1. Y2Si3Ge [C2221]: DFT-PBEsol volume 19 Å³ per atom
2. Sn2Ge3SeTe4 [Imm2]: HISS volume 29 Å³ per atom